DFT results

HfO2 (hafnium oxide) [Pca2_1], native oxygen interstitial paired with a zirconium-on-hafnium substitution (O_i–Zr_Hf), charge +1, spin 1/2, about C1 symmetry, nucleus: O with 1 O at 1.31 Å, 1 Hf at 2.14 Å and 1 Zr at 2.20 Å, part of the defect and with the most spin by r²SCAN on HSE06 geometries (remark: this charge is never the stable one; the electron may be partly the host's own) → Voronoi spin population of the atom 0.439 electrons